Calculated properties

Task: estimate the DFT-r2SCAN result for tetragonal MgPtIn (I4mm).
Answer: E_form -0.59 eV per atom

Q: What does MACE-MPA-0 (machine-learned potential) give for monoclinic CsRbIn2Br4 (C2) (remark: doubtful: it relaxed to a cell whose proportions differ from the given one's by over 8%)?
A: The E_form is -1.35 eV per atom.

Q: What does DFT-PBEsol give for orthorhombic SrLaCo (Cmcm)?
A: The E_form is 0.02 eV per atom.

Q: What does r2SCAN-L give for monoclinic CuAgZnSnS4 (P21) (remark: doubtful: it includes the strain energy of another functional's geometry)?
A: The E_form is -0.48 eV per atom.

Task: estimate the DFT-PBEsol result for rhombohedral MgPb3SnS5 (R3m).
Answer: E_form -0.68 eV per atom

Q: What does DFT-PBEsol give for AgHg2GaSeS3 (Cm)?
A: The E_form is -0.33 eV per atom.

Task: estimate the DFT-HSE06 result for tetragonal Li2CuTaTe4 (P-42m).
Answer: E_form -0.66 eV per atom

Task: estimate the PBEsol+D3 result for orthorhombic Ba2SrO3 (Immm) (remark: doubtful: it includes the strain energy of another functional's geometry).
Answer: E_form -2.67 eV per atom

Task: estimate the MACE-MPA-0 (machine-learned potential) result for monoclinic Bi3SbAs4Se4 (Cm) (remark: doubtful: it includes the strain energy of another functional's geometry).
Answer: E_form -0.10 eV per atom

Q: What does DFT-PBEsol give for monoclinic RbTl2Tb3S6 (C2/m)?
A: The E_form is -1.62 eV per atom.

Task: estimate the PET-OMat-S (machine-learned potential) result for a freestanding sheet of monoclinic NbVS5 (P21/m) (number of layers: 1) (remark: doubtful: it includes the strain energy of another functional's geometry).
Answer: E_form -0.83 eV per atom

Q: What does HSE06+D3(BJ) give for a sheet of Hf2Pt3S7Se3 (Cm) (1 layer) (remark: doubtful: it includes the strain energy of another functional's geometry)?
A: The E_form is -0.79 eV per atom.

Q: What does MS2 give for tetragonal Ti3Si2 (P4/mbm) (remark: doubtful: it includes the strain energy of another functional's geometry)?
A: The E_form is -0.70 eV per atom.

Q: What does SG4 give for tetragonal Zr5Rh4Cu (P4/mmm) (remark: doubtful: it includes the strain energy of another functional's geometry)?
A: The E_form is -0.62 eV per atom.

Task: estimate the DFT-PBEsol result for Ba2CaS3 (Immm).
Answer: E_form -2.11 eV per atom

Q: What does rev-vdW-DF2 give for tetragonal Cu4MoWSe8 (I-4m2)?
A: The E_form is -0.29 eV per atom.

Q: What does r2SCAN+SOC give for tetragonal PdTeI (P42/mmc) (remark: doubtful: it includes the strain energy of another functional's geometry)?
A: The E_form is -0.43 eV per atom.

Task: estimate the PET-OMat-S (machine-learned potential) result for monoclinic Ag2Cu4AsPS8 (Pm).
Answer: E_form -0.21 eV per atom

Q: What does DFT-HSE06 give for tetragonal Fe2PtPdNi2 (P4/mmm) (remark: doubtful: it includes the strain energy of another functional's geometry)?
A: The E_form is -0.23 eV per atom.

Task: estimate the OFR2 result for Ag2Sn (I4/mmm) (remark: doubtful: it includes the strain energy of another functional's geometry).
Answer: E_form 0.06 eV per atom

Task: estimate the DFT-PBEsol result for monoclinic Sn2Zr3Se8 (C2/m).
Answer: E_form -1.00 eV per atom

Task: estimate the DFT-r2SCAN result for monoclinic HfZrSe2Te2 (Pm) (remark: doubtful: it includes the strain energy of another functional's geometry).
Answer: E_form -1.29 eV per atom

Q: What does DFT-PBEsol give for monoclinic Ir2MnTe6 (C2/m)?
A: The E_form is -0.25 eV per atom.

Task: estimate the DFT-PBEsol result for orthorhombic Hf2S2TeSe (Imm2).
Answer: E_form -1.30 eV per atom

Q: What does DFT-HSE06 give for RuIr2Co (I-4m2) (remark: doubtful: a missing or small moment may come from starting with too little spin, or none)?
A: The E_form is 0.27 eV per atom.

Task: estimate the DFT-PBEsol result for monoclinic Ga2Al2B2AsP5 (C2) (remark: doubtful: it relaxed to a cell whose proportions differ from the given one's by over 8%).
Answer: E_form -0.22 eV per atom

Task: estimate the DFT-r2SCAN result for monoclinic Tl3AsSe2S (Cm).
Answer: E_form -0.39 eV per atom

Q: What does PET-OMAD-S (machine-learned potential) give for monoclinic RuSbS (P21)?
A: The E_form is -0.46 eV per atom.

Q: What does DFT-r2SCAN give for hexagonal SrAl2As2 (P63/mmc)?
A: The E_form is -0.83 eV per atom.

Q: What does PET-MAD-S 1.6 (machine-learned potential) give for monoclinic NaLiPb2S3 (Cm)?
A: The E_form is -0.98 eV per atom.

Task: estimate the DFT-r2SCAN result for tetragonal MgLa2N2 (I4/mmm).
Answer: E_form -1.16 eV per atom

Q: What does MACE-MPA-0 (machine-learned potential) give for monoclinic Ca3SnPb2Hg3O6Cl6 (Cm)?
A: The E_form is -1.64 eV per atom.